First-principles data

## SnSeS (No. 31)
r²SCAN+rVV10 results
Bader partial charge averaged over Sn sites: 1.53 e
Bader partial charge averaged over Se sites: -0.68 e
Bader partial charge averaged over S sites: -0.85 e

## Mg3Rh3Si8 (No. 216)
r²SCAN results
Bader partial charge averaged over Mg sites: 1.55 e
Bader partial charge averaged over Rh sites: -1.63 e
Bader partial charge averaged over Si sites: 0.06 e

## Ru-1212 (Sr2EuCu2RuO8) (No. 123)
r²SCAN+U results
Bader partial charge averaged over Sr sites: 1.65 e
Bader partial charge averaged over Eu sites: 2.04 e
Bader partial charge averaged over Cu sites: 1.12 e
Bader partial charge averaged over Ru sites: 2.15 e
Bader partial charge averaged over O sites: -1.22 e

## NaPbMnO4 (No. 74)
r²SCAN+U results
Bader partial charge averaged over Na sites: 0.88 e
Bader partial charge averaged over Pb sites: 2.07 e
Bader partial charge averaged over Mn sites: 1.81 e
Bader partial charge averaged over O sites: -1.19 e